Calculated properties

Within PBE+D3(BJ), trigonal Sn$_2$S$_3$Se (P3m1) ((0001) plane strained biaxially by +1%) (remark: doubtful) is found to have a hole mass (harmonic mean over directions) of 1.203 m_e.
RbLaS₂ (No. 166) (under uniaxial strain of +0.8% in the [0001] direction) was studied in PBE+D3(BJ), where its hole mass (harmonic mean over directions) equals 0.709 m_e, its energy relative to the unstrained cell equals 0.314 meV/atom and its uniaxial stress, positive in tension equals 0.418 GPa.